DFT (r2SCAN) run on antipolar orthorhombic (Pbca) Hf0.25Zr0.75O2 with uncompensated vacancies on 4.69% of the O sites, stress-free, one quasi-random Zr24Hf8O61 cell (remark: not checked against measurements) finished: smallest pseudocubic lattice constant = 5.039 Å, intermediate pseudocubic lattice parameter = 5.061 Å, longest edge of the pseudocubic cell = 5.259 Å